Calculated properties

formula & symmetry & theory & bulk modulus B [GPa] \\
\hline
ZrHf3Y4Sb4 & C2/m & GGA-PBEsol & 89 \\
VNb2Ti2N5 & P3m1 & GGA-PBEsol & 311 \\
KLa2FeO6 & R-3 & GGA-PBEsol & 66 \\
Cd2Zn2S3Se & R3m & PET-OMat-S+D3(BJ) (machine-learned potential) & 62 \\
Co6SiGe2 & P-62m & MACE-MPA-0 (machine-learned potential) & 205 \\
Ta2CdO6 & Imm2 & MACE-MPA-0 (machine-learned potential) & 166 \\
AlInMgSe4 & I-4 & PET-MAD-S 1.6 (machine-learned potential) & 34 \\
K2ZnSiTe4 & I-42m & DFT-LDA & 25 \\
BaSrPdAg & F-43m & GGA-PBEsol & 37 \\
ZnHgS2 & Pmn2_1 & DFT-LDA & 71 \\
GaPdSrBa & R3m & PET-MAD-S 1.6 (machine-learned potential) & 24 \\
ZrSe2Cl2 & P-1 & PET-OMAD-S+D3(BJ) (machine-learned potential) & 32 \\